Simulation summary

formula  symmetry  system  theory  remark  result
CuGe2MnY  I-4m2  neutral Cu-site vacancy, 25-atom supercell  DFT-HSE06  -  density of states within about 0.4 eV of the Fermi energy 0.306 states/eV per atom; DOS spin polarization near EF -33.19 %; net magnetic moment of the simulation cell (spin only) 20.44 Bohr magnetons; highest spin moment of any atom 4.060 Bohr magnetons
TiO  P-62m  Ru substituting for Ti (6-fold site), 1 in 18  r2SCAN+rVV10  -  density of states within about 0.4 eV of the Fermi energy 0.225 states/eV per atom
AlAuLu  P31m  -  DFT-PBEsol  -  density of states within about 0.4 eV of the Fermi energy 0.489 states/eV per atom
Nb2Ru6TaTi3  P-3m1  neutral Ti-site vacancy (site 2 of 2), 36-atom supercell  DFT-PBEsol  -  density of states within about 0.4 eV of the Fermi energy 0.779 states/eV per atom
AsBi2La4Te  P2/m  -  DFT-HSE06  -  density of states within about 0.4 eV of the Fermi energy 0.278 states/eV per atom
Al8Mn4Sc  I4/mmm  neutral Al-on-Mn antisite, 26-atom supercell  DFT (LDA)  -  density of states within about 0.4 eV of the Fermi energy 0.613 states/eV per atom
Al2Ta  Pnma  -  HSE12s  -  density of states within about 0.4 eV of the Fermi energy 0.319 states/eV per atom
Ge2Sn  Cm  -  DFT (LDA)  -  density of states within about 0.4 eV of the Fermi energy 0.097 states/eV per atom
Nb2Pd9Pt  P4/mmm  neutral Pd-site vacancy (site 3 of 4), 24-atom supercell  DFT (LDA)  -  density of states within about 0.4 eV of the Fermi energy 0.560 states/eV per atom
Ba3O6Sb  R-3  -  r2SCAN+SOC  -  density of states within about 0.4 eV of the Fermi energy 0.803 states/eV per atom
CrHfN  P4/nmm  -  DFT-r2SCAN  doubtful: the cells may be in different spin or electronic states, so their differences needn't come from the stated change  density of states within about 0.4 eV of the Fermi energy 0.475 states/eV per atom
Al3Ru2  I4/mmm  Mo replacing Ru, substituted fraction x = 1/10  rVV10  -  density of states within about 0.4 eV of the Fermi energy 0.336 states/eV per atom
Pt4Zr3  R-3  Pd replacing Pt (site 1 of 3), substituted fraction x = 1/16  WC  -  density of states within about 0.4 eV of the Fermi energy 0.663 states/eV per atom
AsPd5V  P4/mmm  Sn replacing As, substituted fraction x = 1/4  DFT-r2SCAN  -  density of states within about 0.4 eV of the Fermi energy 0.494 states/eV per atom; DOS spin polarization near EF 59.15 %; net magnetic moment of the simulation cell (spin only) 8.243 Bohr magnetons; highest spin moment of any atom 2.035 Bohr magnetons
GaIrZr4  P4/mcc  -  DFT-PBEsol  -  density of states within about 0.4 eV of the Fermi energy 1.191 states/eV per atom
Ge2NiPd  Pmn21  -  r2SCAN+rVV10  -  density of states within about 0.4 eV of the Fermi energy 0.299 states/eV per atom